Simulation summary

rev-vdW-DF2//r²SCAN+rVV10 run on Cl-covered Si(100) at 6.8 Cl atoms/nm², starting from the clean p(2×2) buckled-dimer surface, removal of one surface atom as SiCl(g), 1.18 nm^2 surface supercell (remark: not checked against measurements; an upper bound) finished: removal energy (at the easiest site found, with any ligands taken from the surface) = 5.73 eV
optB88-vdW//rev-vdW-DF2 run on B2 adsorbate on Mo(110) (remark: the same calculation in rev-vdW-DF2 missed its lab check) finished: formation energy (against BH3(g) and H2(g)) = -2.01 eV
HSE06 run on interstitial O in amorphous Ga-Zn oxide (Ga:Zn = 1:1), at a site where it rests at charge 0 as a peroxide ion, with O bonded to Ga at 1.88 Å, Zn at 1.99 Å, and O bonded to Zn at 1.98 Å, Zn at 1.98 Å (remark: a learned potential made the glass; not checked against measurements, and a related check on crystals missed; the RPA puts such levels lower in energy; one site in one model) finished: transition level below conduction band (0/-2) = 0.99 eV
transition-state theory on PBE0-D3(BJ) run on the gas-phase reaction SnH3(NEtMe) → SnH4 + MeN=CHMe (remark: not checked against measurements) finished: log10 of the high-pressure rate constant in s⁻¹ (200 °C) = -13.9, log10 of the high-pressure rate constant in s⁻¹ (300 °C) = -9.1, log10 of the high-pressure rate constant in s⁻¹ (400 °C) = -5.8
optB88-vdW on rev-vdW-DF2 geometries run on pristine Ru(0001), ordered monolayer of the thiol C12H23F3S (R-SH → RS* + ½ H2, R = 12,12,12-trifluorododecyl) (remark: this kind of calculation missed its lab check) finished: packing density with the lowest energy per molecule (out of 3.17, 3.97 and 4.54) = 3.17 molecules/nm²
harmonic transition-state theory on RPBE//rev-vdW-DF2 run on H atom transfer from adsorbed CHNH2 to the Si-terminated C54-TiSi2(111) surface, leaving CNH2* finished: log10 of the forward rate constant in s⁻¹ (200 °C) = 6.5, log10 of the forward rate constant in s⁻¹ (300 °C) = 7.8, log10 of the forward rate constant in s⁻¹ (400 °C) = 8.7, log10 of the backward rate constant in s⁻¹ (300 °C, per site at unit coverages) = 10.4
r²SCAN-D4//ωB97X-D3(BJ) run on GeFCl⁺ formation from gas-phase GeHFCl (e⁻ + GeHFCl → GeFCl⁺ + H + 2e⁻) (remark: not checked against measurements) finished: thermochemical threshold energy at 0 K = 11.87 eV
r²SCAN on r²SCAN+rVV10 geometries run on α-cristobalite SiO2(101) slab with single (Q3) silanols at a coverage of 4.9 nm⁻², N atom (in a molecule with no bond to the surface; bonded to 2 H and N; accepting an H bond from O; one of 2 alike) of intact adsorbed N2H4, adsorbed at a surface density of 0.61 × 10¹⁴ per cm² finished: Bader charge of N (ground state) = -0.79 e, Bader charge of N (with the core hole, counting its charge) = -0.91 e, adsorbate's gain of Bader electrons with the core hole (which overstates the charge transfer) = 0.13
ωB97M-V/C-PCM//B3LYP-D4 run on aqueous-phase scission of the gallium–nitrogen bond in Ga(OH)2(H2O)-NHGa(OH)2(H2O) (a molecular model for GaN) by the Cl⁻ ion, 3 additional explicit H₂O, etchant at 1 mol L⁻¹, alternative pathway (direct, no adduct) rather than the lowest found (remark: this method missed its lab check; the metal has fewer neighbors than in many solids, so may react far more easily than its film; the metal may hold too few waters; ωB97M-V's barriers on metals are below measured ones; forms with a further bridge, which can be much lower, were left out) finished: Gibbs energy barrier at 25 °C (largest rise from the reactants or any minimum reached first) = 44.9 kJ/mol
HSE06 (relaxed in HSE06) run on O-site N dopant in a-In2O3, EF = EC, relative to ½N2 and ½O2, O site with In neighbors at 2.12, 2.12, 2.18 and 2.25 Å in the pristine host (remark: a learned potential made the glass; not checked against measurements, and a related check on crystals missed; one site in one model) finished: formation energy (charge +1) = 5.35 eV, formation energy (charge 0) = 5.09 eV, formation energy (charge -1) = 4.00 eV
r²SCAN+rVV10 run on one Ne atom on free-standing graphene with a divacancy whose 4 rim atoms are replaced by O, bound by physisorption finished: net spin moment = 0.00 μB
ωB97M(2)//PBE0-D3(BJ) run on the gas-phase reaction Ti(OMe)3(OEt) → TiH(OMe)3 + MeCHO (remark: not checked against measurements; the saddle lies below the separated products) finished: activation enthalpy at 298 K (one step) = 203.2 kJ/mol
ωB97M-V//ωB97X-D3(BJ) run on electron-induced heterolytic dissociation Fe(CO)3(PH3) → Fe(CO)3⁻ + PH3⁺ in the gas phase (remark: not checked against measurements; a ground state's spin is unsure) finished: thermochemical threshold energy at 0 K = 9.64 eV
RPBE run on trigonal Al3Ni2 in P-3m1, #164, Si_Al, Al (1a) site (remark: not checked against measurements) finished: formation energy relative to that of Si's most stable site (extreme Ni-rich limit, where a native defect costs no energy) = 0.00 eV, formation energy relative to that of Si's most stable site (extreme Al-rich limit, where a native defect costs no energy) = 0.06 eV, formation energy relative to that of Si's most stable site (chemical potentials midway between their two extremes) = 0.00 eV
r²SCAN run on amorphous InGaO_x (In/Ga = 3/1), O atom (bonded to 2 In and 1 Ga; 2.15 Å from the defect) at an O vacancy holding two H (charge +2; as one H on metal and a hydroxyl; the missing O was bonded to 1 In and 2 Ga; nearest metals In at 1.8 Å, Ga at 1.8 Å, Ga at 2.7 Å, Ga at 2.9 Å and Ga at 3.5 Å) (remark: not checked against measurements; a learned potential made the glass; without the cell's charged background, about 0.2 eV higher per unit of positive charge; with the core hole its sign may differ) finished: initial-state O 1s binding-energy shift (relative to its element's mean in the defect-free film) = -0.62 eV, initial-state O 1s binding-energy shift (relative to the same atom without the defect) = 0.37 eV
r²SCAN run on amorphous InGaZnO4 with a low mass density of 5.53 g cm⁻³, O vacancy (charge +1; the missing O was bonded to 1 In, 1 Ga and 1 Zn; nearest metals Ga at 1.9 Å, In at 2.1 Å, Zn at 2.7 Å, Zn at 2.8 Å and Zn at 3.4 Å) (remark: not checked against measurements; a learned potential made the glass; it may ionize in a larger cell; this form is never the stable one in HSE06) finished: standard deviation of the whole ESR pattern from In, Ga and H hyperfine splittings = 106.0 mT, standard deviation of the whole ESR pattern from In, Ga and H hyperfine splittings (without the nucleus that adds most) = 43.0 mT, participation ratio of the spin (as a share of a cell of about 170 atoms) = 0.063
HISS run on O vacancy with extra NH, near the a-Al2O3/a-InGaZnO4 interface, 0.4 Å from interface 2 on the amorphous Al2O3 side (remark: one site in one model; includes a wider rearrangement of the stack; an unsure charge correction; a lower structure may be missing; the passivant doesn't stay bonded at the defect; not checked against measurements) finished: passivation reaction energy (negative if exothermic) exchanging atoms with N2 molecules and H2 molecules (Fermi level at mid-gap of amorphous InGaZnO4) = 0.19 eV, passivation reaction energy (negative if exothermic) from NH3, releasing H2 (Fermi level at mid-gap of amorphous InGaZnO4) = 1.41 eV
PBEsol run on Mn substituting for Al at the (112)[1-10] symmetric tilt grain boundary in θ-CuAl2, solute coverage 1.21 atoms/nm² (remark: not checked against measurements; may include another fault beside the boundary; a lower structure may exist) finished: segregation energy from the same sort of site in bulk CuAl2 (negative if bound) (most stable site) = -0.53 eV
HSE06 on r²SCAN geometries run on amorphous multicomponent oxide with In, Ga and Zn cations in a mole ratio of 1:2:1, Ga atom (bonded to 4 O; 3.92 Å from the defect) at interstitial H (charge +1; as a hydroxyl; nearest metals Ga at 2.4 Å, In at 2.6 Å, In at 2.7 Å, In at 2.9 Å and In at 3.0 Å) (remark: such values missed their lab check; a learned potential made the glass) finished: quadrupole coupling C_Q of ⁷¹Ga = -10.9 MHz
dielectric-dependent range-separated hybrid r²SCAN run on vanadium on W's site beside C on S's site in free-standing monolayer 2H-WS2 (remark: a charge is only barely stable; such values missed their lab check) finished: transition level above valence band (-1/-2) = 2.89 eV, transition level below conduction band (-1/-2) = 0.04 eV, transition level relative to the vacuum level (-1/-2) = -3.55 eV
ωB97X-D3(BJ) run on gaseous MoCp(CO)3 finished: dipole moment = 3.56 D
r²SCAN-D4//ωB97X-D3(BJ) run on reaction ZrCl(NH2)2(g) → ZrCl(NH2)(g) + NH2(g) (remark: not checked against measurements; a ground state's spin is unsure) finished: bond dissociation energy at 0 K = 4.41 eV
r²SCAN-D4//PBE0-D3(BJ) run on gas-phase reaction GeMe3(iPr) → GeMe3 + iPr finished: bond dissociation enthalpy at 298 K = 276.3 kJ/mol
CCSD(T)//PBE0-D3(BJ) run on gas-phase reaction MoOCl3 + NH3 → MoOCl2(NH2) + HCl (remark: not checked against measurements; the barrier from the reactants' complex may be much higher) finished: activation enthalpy at 298 K (one step, from separated reactants) = 32.8 kJ/mol